transition-state theory on rev-vdW-DF2//r2SCAN+rVV10 predicts that MoCl5 adsorbed on a full inhibitor layer of dichlorodimethylsilane (bound by SiMe2Cl2 → SiC2H6* + 2 Cl*; 2.0 per nm²), less one molecule per cell, on clean tungsten (110) surface (1.48 nm² cell) (remark: not checked against measurements; the inhibitors move aside, over an unknown barrier; with estimated vibrations) has an Arrhenius E_des for intact molecular desorption at 400 °C of 6.03 eV, a 250 °C rate constant for desorption as the intact molecule, as log10(k/s⁻¹) of -39.4, a 400 °C rate constant for desorption as the intact molecule, as log10(k/s⁻¹) of -26.5 and a 550 °C rate constant for desorption as the intact molecule, as log10(k/s⁻¹) of -18.2.
r2SCAN+rVV10 gives charge-compensated Al-doped tetragonal ZrO₂ (P42/nmc) with Al on 18.8% of cation sites and vacancies on 4.69% of O sites (stress-free, one quasi-random Zr26Al6O61 cell) (remark: the tetragonal cell is distorted, and is tetragonal only on average) a mean Bader charge on Al atoms of 2.59 e, a mean Bader charge on Zr atoms of 2.68 e and a mean Bader charge on O atoms of -1.40 e.
LDA + Kubo-Greenwood on PBEsol geometries predicts that carbon atoms randomly occupying silicon lattice sites in tetragonal Si2 W1 [No. 139] (12.2 per 100 lattice sites, or 18% of the Si sites, atoms at rest, averaged over directions) (remark: not checked against measurements; the host has few or slow carriers, so it may be off severalfold; the lattice partly rebuilt itself on relaxing; a cell changed shape, which a film might not allow; some light atoms bonded to each other) has a ρ_res of 164 μΩ·cm and a residual resistivity per unit defect concentration of 13 μΩ cm per % of sites.
r2SCAN on r2SCAN+rVV10 geometries predicts that a surface Si atom (bonded to N and 2 Si, and to F of the adsorbate; 1.6 Å below the adsorbate-free surface's top heavy atom) beside reacted F2 (split into 2 × F (on Si)) on Si(100)-(2×1) with every dimer capped by one NH₂ and one H, the NH₂ groups aligned on one side of the row (coverage 0.85 per nm²) (remark: other products may be lower) has a ground-state partial charge on Si from Bader analysis of 1.50 e and a final-state partial charge on Si from Bader analysis, including the charge of the core hole of 0.79 e.
r2SCAN+rVV10 gives the reaction Si-O + NH3 → Si-NH2 + H-O of one molecule with one Si-O bond in amorphous SiO_x (x = 1.75) in a supercell of composition Si₄₀O₇₀ (at one 1.63 Å bond picked as typical, with the attacked Si bonded to 3 O and 1 Si, and the leaving O to 2 Si at an angle of 144° to the bond) (remark: this method missed its lab check on reaction energies; the glass is a bond-switching model; other bonds change too) a ΔE_rxn (vs. free molecule + empty glass, negative = favourable) of 1.17 eV.
r2SCAN ΔSCF on r2SCAN+rVV10 geometries gives a Hf atom (in Cl3Hf; bonded to 3 Cl, and to 3 O of the surface) of reacted HfCl4 (split into Cl3Hf (on O) and Cl (with no bond to the surface)) on AlN(0001), with OH on three in four of the top Al atoms and H2O on the rest (coverage 1.00 per nm²) (remark: not checked against measurements; the slab has an unscreened polarization field; the surface is metastable, as it has a lower form; other products may be lower; less sure for a transition metal in a compound) a Hf 4f7/2 BE shift from Hf with 4 bonded Cl neighbors in HfCl₄ vapor of -2.31 eV, an initial-state term of ΔEB(Hf 4f7/2) relative to Hf attached to 4 Cl in HfCl₄ gas of -1.28 eV and a final-state relaxation contribution to the Hf 4f7/2 chemical shift from hafnium bonded to 4 chlorine atoms in the free HfCl₄ molecule of -1.03 eV.
rev-vdW-DF2 gives a bilayer of α-In2Se3-type In2S3 (fourfold side down) in AbBcA AcCbA stacking (sites lettered from the bottom, anions in capitals) (remark: not checked against measurements; rough, as the gap is nearly or fully closed; a layer's own planes slip at some shifts, so it may keep its form only by symmetry) a potential step ΔV (upper minus lower vacuum) of -2524.0 mV.
ωB97M-V on a saddle from the learned potential OrbMol-v2 predicts that the insertion reaction ZrF₄ + SiCl₂ → Zr(SiCl₂F)F₃ in the gas phase (remark: not checked against measurements; DFT didn't confirm this saddle) has a relative electronic energy of the singlet TS for step 2 of 2 (separated reactants taken as zero) of -36.0 kJ/mol.
ωB97M-V//PBE0-D3(BJ) predicts that gaseous RhCp(CO)(SMe2) has a spin multiplicity of the lowest-energy spin state of 1.
detailed balance with unit sticking on r2SCAN+rVV10//rev-vdW-DF2 predicts that Al(CH3CH(CH2)CH3)2(acac) adsorbed on Al/Sc-terminated Al3Sc(111) (acac: acetylacetonate) (remark: the same calculation in rev-vdW-DF2 missed its lab check on binding energies) has a log10 k_des(200 °C) in s⁻¹ of 2.6, a log10 k_des(300 °C) in s⁻¹ of 5.7 and a log10 k_des(400 °C) in s⁻¹ of 7.9.
ωB97M-V//ωB97X-D3(BJ) predicts that the reactant complex of the gas-phase reaction MoOCl4 + HOSiH2OSiH2OH → MoO(OSiH2OSiH2OH)Cl3 + HCl (singlet; second reactant: a molecular model of a pair of neighbouring silanols; surface modeled: silica) (remark: not checked against measurements) has a ΔH_298 with respect to the isolated reactants of -69.2 kJ/mol.
HSE06 on r2SCAN geometries predicts that an O atom (bonded to 2 In, 1 Ga and 1 Zn; 3.31 Å from the defect) at an O vacancy (charge +2; the missing O was bonded to 1 In, 1 Ga and 2 Zn; nearest metals Ga at 2.4 Å, In at 2.5 Å, Zn at 2.5 Å, Zn at 2.8 Å and Ga at 3.2 Å) in low-density amorphous InGaZnO₄ (5.53 g/cm³) (remark: such values missed their lab check; a learned potential made the glass) has a ¹⁷O quadrupole coupling C_Q (eQV_zz/h) of 2.98 MHz.
r2SCAN+rVV10 with HSE06 band edges gives substitutional tin on the selenium site in monoclinic As₂Se₃ (on the 4e site with 2 As neighbours at a mean 2.41 Å) a most positive stable charge of 2 e.
r2SCAN + T-matrix and Boltzmann transport predicts that interstitial nickel in zincblende AlAs [No. 216] (neutral, 1e20 defects/cm³) (remark: this method missed its lab check) has a kL (T = 300 K, boundary scattering length 20 nm) of 6.91 W/mK, a kL (T = 300 K, boundary scattering length 100 nm) of 13.9 W/mK and a kL (T = 300 K, boundary scattering length 1000 nm) of 24.2 W/mK.
ωB97M(2)//PBE0-D3(BJ) gives the gas-phase reaction Se(NiPr2)2 → Se(NHiPr)(NiPr2) + propene (remark: not checked against measurements) a ΔH^‡(298 K), single step of 267.1 kJ/mol.
LAK on r2SCAN geometries gives an In atom (neighbours O at 2.10, 2.11, 2.12 and 2.19 Å; nearest metal In at 2.94 Å; 2.21 Å from the defect) at an O vacancy holding one H (charge 0; as H on metal; the missing O was bonded to 3 In and 1 Ga; nearest metals In at 2.0 Å, Ga at 2.1 Å, In at 2.2 Å, In at 2.3 Å and Zn at 3.2 Å) in amorphous In-Ga-Zn-O (In:Ga:Zn = 3:1:2) (remark: a learned potential made the glass; it may ionize in a larger cell; this form is never the stable one in HSE06) an integrated s spin density within the atom's PAW sphere of 0.068 electrons, an α minus β p-electron population in the atom's PAW sphere of 0.062 electrons and a d-projected spin population within the atomic PAW sphere of 0.011 electrons.
r2SCAN-D4/SMD//B3LYP-D4 gives Si–O bond cleavage in SiF₃-OSi(OSiH₃)₃ (a cluster model of SiO₂) by H₃PO₄ in aqueous solution (3 further explicit waters, etchant at 1 mol/L, associative path) (remark: this method missed its lab check) a relative Gibbs energy of the pre-reactive complex (25 °C, separated reactants as zero) of 14.2 kJ/mol, a G(first intermediate, adduct) − G(separated reactants) at 25 °C of 7.6 kJ/mol, a relative free energy at 25 °C of the adduct formed as the second intermediate, with the sum of the isolated reactants set to zero of 34.4 kJ/mol, a relative Gibbs energy of TS3 (Si-O scission, 25 °C, separated reactants = 0) of 43.0 kJ/mol and a G_rel of the product complex (25 °C, reference: infinitely separated reactants) of 21.3 kJ/mol.
harmonic transition-state theory on r2SCAN+rVV10//rev-vdW-DF2 gives *CH₃ → *CH₂ + *H on the Al/Co-terminated CoAl(110) facet (remark: the same calculation in rev-vdW-DF2 missed its lab check on barriers; the slab's lower magnetic state isn't used) a lg(k_fwd/s⁻¹) at 200 °C of 9.5, a lg(k_fwd/s⁻¹) at 300 °C of 10.2, a lg(k_fwd/s⁻¹) at 400 °C of 10.6 and a log10 of the reverse rate coefficient in s⁻¹ per surface site at 300 °C, for unit coverages of the reacting species of 6.8.
r2SCAN-D4//ωB97X-D3(BJ) gives gaseous SH(NMe2) (name: (dimethylamido)hydridosulfur) (remark: not checked against measurements) a vertical ionization energy of 8.88 eV, an adiabatic ionization energy of 7.56 eV, an electron affinity (adiabatic, anion in loosely held pieces) of 0.41 eV and a VDE (fragmented anion, loosely held together) of 2.67 eV.
optB88-vdW//rev-vdW-DF2 gives the reaction 4 Zn(C2H5)2(g) + 2 MoOCl3(g) → Mo(s) + MoO2Cl2(g) + 4 Zn(C2H5)Cl(g) + 4 C2H4(g) + 2 H2(g) (remark: this method missed its lab check, putting depositions too far uphill) a ΔEel for the reaction of -0.12 eV, a reaction free energy at 200 °C with each gas at 1 bar of -3.60 eV, a reaction free energy at 300 °C with each gas at 1 bar of -4.21 eV and a reaction free energy at 400 °C with each gas at 1 bar of -4.81 eV.
r2SCAN+rVV10 gives an isolated slab with 6 metal-atom layers built from bulk ferroelectric Pca21 Hf₀.₅Zr₀.₅O₂ in the (010) orientation (polar axis c, Hf and Zr in alternate planes, with 2 × (O replaced by NH) on each face per 27 Å² cell) (remark: not checked against measurements) a surface energy σ (mean of both faces, relative to the crystal and free NH3 and H2O at 0 K) of 3.30 J/m^2, a total energy referenced to the monoclinic (P21/c) bulk crystal and isolated NH₃ and H₂O at T = 0 K of 950.4 meV per cation, a bulk energy of the parent phase with respect to monoclinic P21/c bulk of 38.7 meV per cation and a reaction energy relative to the bare film per O replaced by NH, with NH₃ consumed and H₂O released (negative if favorable) of 0.910 eV.
RPBE on PBEsol geometries gives interstitial F at the 1/2⟨110⟩ edge dislocation in Cu [Fm-3m] (Burgers vector 1/2⟨110⟩, line along ⟨112⟩, glide plane (111), one defect per 8.7 Å of line) (remark: the same calculation in r2SCAN missed its lab check) a defect–dislocation binding energy, positive for attraction of 0.98 eV.
BEEF-vdW on rescaled rev-vdW-DF2 geometries predicts that a subsurface N interstitial in NiSi(111) (Ni/Si termination) (axes b < a < c, the most weakly bound atom of an adsorbed layer of 5.2 N atoms/nm² (4 per cell), with the others left on the surface, most stable site 2.15 to 4.3 Å deep) (remark: the same calculation in rev-vdW-DF2 missed its lab check on pure metals; the layer reconstructs the surface, and other reconstructions may be lower) has a relative energy vs. surface N of 2.30 eV.
LDA predicts that a rocksalt-structured MgO/BeO superlattice with (110) interfaces (4 and 2 cation planes in turn, stress-free, space group P21, pseudocubic axes a ≤ b, single domain at 0 K and fixed strain) (remark: not checked against measurements; r2SCAN+rVV10 misses the rise in permittivity seen in real (Be,Mg)O films) has a smallest principal component of the static permittivity tensor of 7.12, a middle eigenvalue of ε_static of 11.9 and a static relative permittivity εr (maximum principal value) of 14.0.
rev-vdW-DF2 predicts that Ru(0001) with adsorbed W(CO)₆ and no other surface species or termination layer (coverage 0.99 per nm², reacted: split into WC5O5 (on Ru) and CO (on Ru), 1 W-C bond opened) (remark: the same calculation in r2SCAN+rVV10 missed its lab check; other products may be lower) has a reaction energy for chemisorption from the gas, with reaction at the surface (negative = exothermic) of -3.90 eV.
ωB97M-V/SMD//B3LYP-D4 predicts that the Si–N bond-breaking reaction between H₂F₃⁻ and a cluster mimicking silicon nitride (Si(NH₂)₂F-NHSiH₃) under aqueous conditions (3 further explicit waters, etchant at 1 mol/L, associative path) (remark: this method missed its lab check) has an IM3 adduct electronic energy (vs. free reactants) of -144.3 kJ/mol, an electronic energy of the fourth transition state relative to the separated reactants (2 H transfers) of -128.3 kJ/mol, a ΔE_elec of adduct IM4 relative to the isolated reactants of -155.9 kJ/mol, an electronic energy of the fifth transition state relative to the separated reactants (2 H transfers) of -121.6 kJ/mol, an electronic energy change from the separated reactants to the fifth intermediate (an adduct) of -189.7 kJ/mol and an electronic energy of the sixth transition state relative to the separated reactants (Si-N breaks) of -133.1 kJ/mol.
r2SCAN+rVV10 gives one Kr atom in amorphous Si4O5N2 (at one cell's lowest site, centred 2.63 Å from the nearest atom of the undisturbed glass, closest contact Kr to O 2.85 Å, at rest) (remark: a learned potential made the glass) a highest harmonic frequency from the guest-only partial Hessian of 130 cm^-1, a 2nd highest harmonic normal-mode frequency of the gas species with the glass network fixed of 80 cm^-1 and a 3rd highest harmonic vibrational wavenumber of the guest in the rigid glass of 50 cm^-1.
transition-state theory on ωB97M(2)//PBE0-D3(BJ) predicts that the gas-phase reaction Ru(hfac)2 + H2O → Ru(OH)(hfac) + Hhfac (hfac: hexafluoroacetylacetonato) (remark: not checked against measurements; the saddle lies below the separated products; a ground state's spin is unsure; a lower saddle may have been missed; the barrier from the reactants' complex may be much higher) has a log10 of the reaction frequency per molecule (s⁻¹) in 100 Pa of co-reactant at 200 °C of -12.4, a log10 of the reaction frequency per molecule (s⁻¹) in 100 Pa of co-reactant at 300 °C of -9.8 and a log10 of the reaction frequency per molecule (s⁻¹) in 100 Pa of co-reactant at 400 °C of -8.0.
RPBE predicts that Co(0001) with a quarter monolayer of C (remark: the added element's arrangement is assumed) has a workfunction of 5.33 eV.
HSE06 (relaxed in HSE06) gives N_O in amorphous In-Ga oxide (In:Ga = 1:2) (remark: a learned potential made the glass; not checked against measurements, and a related check on crystals missed) a width (standard deviation) of the distribution over sites of V_O filling energies (from half a molecule of N₂, charge going from 0 to -1, EF = E_CBM) of 0.71 eV and a width (standard deviation) of the distribution over sites of V_O filling energies (from half a molecule of N₂, charge going from +2 to -1, EF = E_CBM) of 0.89 eV.
B3LYP-D4/C-PCM predicts that the fourth transition state in the aqueous cleavage of the Si-N bond of SiF3-NHSiH3 (a cluster model of silicon nitride) by acetic acid (3 further explicit waters, etchant at 1 mol/L, associative path; at this point: Si-O forms) has a length of the Si–N bond to the leaving group of 1.927 Å, a magnitude of the unstable-mode frequency of 73 cm^-1, an incipient Si–O bond length of 2.454 Å and an angle θ between the incipient bond and the bond to the leaving group (LG) of 82 degrees.
RPBE//rev-vdW-DF2 predicts that the decomposition CH₂CHCC* → CHCHCC* + H* over Si-terminated PtSi(011), indexed with b < a < c (remark: not checked against measurements; the surface itself rearranges) has a ΔrE for separately adsorbed species of -0.53 eV.